optB88-vdW//rev-vdW-DF2 predicts that MoO<sub>2</sub>Cl<sub>2</sub> adsorbed on CO-precovered Mo(110) with 7.1 CO per nm² (simulation cell of 1.12 nm² in the surface plane) (remark: the same calculation in rev-vdW-DF2 missed its lab check on clean surfaces; it may split as it lands) has an adsorption energy (negative values indicate binding) of -3.86 eV and a change in adsorption energy relative to the clean surface (positive = weaker binding) of 1.08 eV.